Compound & Space group & Case & Method & Remark & Result \\
\hline
orthorhombic Sc2InGaN4 & Cmmm, #65 & +3.6% (100) biaxial strain, out-of-plane dimension fixed & DFT-r2SCAN & - & average nearest-neighbour interatomic distance 2.242 angstrom; minimum first-shell coordination distance d_min of Sc 2.274 angstrom; longest Sc bond length in the first coordination shell 2.358 angstrom \\
Mg2STe & R3m & +3% shear strain between [1-100] and [0001] & DFT-r2SCAN & - & average nearest-neighbour interatomic distance 2.560 angstrom; minimum first-shell coordination distance d_min of Te 2.713 angstrom; longest Te bond length in the first coordination shell 2.788 angstrom \\
Li2TlAsSe4 & I-42m & on the lattice of Li2TlAsS4 & DFT-HSE06 & - & average nearest-neighbour interatomic distance 2.448 angstrom; Se-site bond distance averaged over the first neighbor shell 2.299 angstrom \\
monoclinic TaNO & C2/m, #12 & +2.4% (100) biaxial strain, out-of-plane dimension fixed & DFT-r2SCAN & - & average nearest-neighbour interatomic distance 1.960 angstrom; minimum first-shell coordination distance d_min of N 1.907 angstrom; longest N bond length in the first coordination shell 2.310 angstrom \\
cubic La3AlO & Pm-3m, #221 & shear strain of +3.38% between the [110] and [001] directions & DFT-r2SCAN & - & average nearest-neighbour interatomic distance 2.720 angstrom; minimum first-shell coordination distance d_min of O 2.520 angstrom; longest O bond length in the first coordination shell 2.520 angstrom \\
monoclinic LaSc2F3At6 & Cm, #8 & with the lattice vectors of LaY2F3At6 & r²SCAN+D3(BJ) & - & average nearest-neighbour interatomic distance 2.741 angstrom; avg. NN distance at the Sc site (3 neighbors) 2.373 angstrom \\
cubic SrAgRhH6 & F-43m, #216 & with the lattice vectors of CaAgRhH6 & DFT-r2SCAN & - & average nearest-neighbour interatomic distance 1.834 angstrom; avg. NN distance at the Sr site (12 neighbors) 2.481 angstrom \\
Ge4SSeTe2 & R3m & -1.5% biaxial strain in the (0001) plane, other dimensions held & DFT-r2SCAN & - & average nearest-neighbour interatomic distance 2.675 angstrom; minimum first-shell coordination distance d_min of Ge 2.558 angstrom; longest Ge bond length in the first coordination shell 3.264 angstrom \\
orthorhombic SrCaPt2Ga & Imm2, #44 & -1.5% (010) biaxial strain, out-of-plane dimension fixed & DFT-r2SCAN & - & average nearest-neighbour interatomic distance 2.759 angstrom; minimum first-shell coordination distance d_min of Ca 3.070 angstrom; longest Ca bond length in the first coordination shell 3.675 angstrom \\
trigonal SnPbGe2Te6 & P312, #149 & +1% (0001) biaxial strain, out-of-plane dimension fixed & r²SCAN+rVV10 & - & average nearest-neighbour interatomic distance 2.666 angstrom; minimum first-shell coordination distance d_min of Te 2.589 angstrom; longest Te bond length in the first coordination shell 2.589 angstrom \\
tetragonal MgCoGe & P4/nmm, #129 & +1.5% (001) biaxial strain, out-of-plane dimension fixed & DFT-r2SCAN & - & average nearest-neighbour interatomic distance 2.506 angstrom; minimum first-shell coordination distance d_min of Co 2.383 angstrom; longest Co bond length in the first coordination shell 2.383 angstrom \\
cubic Ni4Sn5Ge3 & P-43m, #215 & uniaxial strain ∥ [001]: +2.4%, transverse dimensions constant & DFT-r2SCAN & - & average nearest-neighbour interatomic distance 2.619 angstrom; minimum first-shell coordination distance d_min of Sn 2.588 angstrom; longest Sn bond length in the first coordination shell 2.681 angstrom \\
In2GaAlSb3As & P1 & +2% biaxial strain in the (001) plane, other dimensions held & DFT-r2SCAN & - & average nearest-neighbour interatomic distance 2.633 angstrom; minimum first-shell coordination distance d_min of Al 2.515 angstrom; longest Al bond length in the first coordination shell 2.720 angstrom \\
tetragonal CaTiPd2 & P4/mmm, #123 & with the lattice vectors of CaTiNi2 & DFT-r2SCAN & - & average nearest-neighbour interatomic distance 2.693 angstrom; avg. NN distance at the Pd site (5 neighbors) 2.655 angstrom \\
KAs3 & I4/mcm & - & DFT-PBEsol & doubtful & average nearest-neighbour interatomic distance 2.557 angstrom; unit-cell parameter a 7.446 angstrom; c-axis length 8.988 angstrom; As-site bond distance averaged over the first neighbor shell 2.249 angstrom \\
rhombohedral ZnMn4S2Te3 & R3m, #160 & with the lattice vectors of ZnCd4S2Te3 & DFT-r2SCAN & - & average nearest-neighbour interatomic distance 2.596 angstrom; avg. NN distance at the Mn site (4 neighbors) 2.706 angstrom \\
LN-type ZnSnO3 & - & uniaxial strain ∥ [0001]: +2.25%, transverse dimensions constant & DFT-r2SCAN & - & average nearest-neighbour interatomic distance 2.012 angstrom; minimum first-shell coordination distance d_min of Sn 2.057 angstrom; longest Sn bond length in the first coordination shell 2.112 angstrom \\
Sn3TeSe5 & R3 & on the lattice of Pt3TeSe5 & r²SCAN+D3(BJ) & - & average nearest-neighbour interatomic distance 2.657 angstrom; avg. NN distance at the Sn site (6 neighbors) 2.681 angstrom \\
trigonal TlCdRhCl6 & P312, #149 & +1% (10-10) biaxial strain, out-of-plane dimension fixed & DFT-HSE06 & - & average nearest-neighbour interatomic distance 2.483 angstrom; minimum first-shell coordination distance d_min of Tl 3.276 angstrom; longest Tl bond length in the first coordination shell 3.297 angstrom \\
orthorhombic SiGeCl4 & Pmn21, #31 & +3% (100) biaxial strain, out-of-plane dimension fixed & HSE06+D3 & - & average nearest-neighbour interatomic distance 2.091 angstrom; minimum first-shell coordination distance d_min of Ge 2.146 angstrom; longest Ge bond length in the first coordination shell 2.411 angstrom \\
cubic AgCoZnGa & F-43m, #216 & with the lattice vectors of IrCoZnGa & DFT-r2SCAN & - & average nearest-neighbour interatomic distance 2.544 angstrom; avg. NN distance at the Ag site (8 neighbors) 2.544 angstrom \\
orthorhombic Tl2PdCl3Br & Amm2, #38 & uniaxial strain ∥ [001]: +1.6%, transverse dimensions constant & DFT-r2SCAN & - & average nearest-neighbour interatomic distance 2.621 angstrom; minimum first-shell coordination distance d_min of Cl 2.319 angstrom; longest Cl bond length in the first coordination shell 2.333 angstrom \\
LuIr4Au & F-43m & on the lattice of LuNi4Au & DFT-r2SCAN & - & average nearest-neighbour interatomic distance 2.557 angstrom; avg. NN distance at the Ir site (6 neighbors) 2.420 angstrom \\
tetragonal V4Rh4Ga2BiSb & I-4, #82 & with the lattice vectors of Nb4Rh4Ga2BiSb & DFT-HSE06 & - & average nearest-neighbour interatomic distance 2.532 angstrom; avg. NN distance at the V site (10 neighbors) 2.872 angstrom \\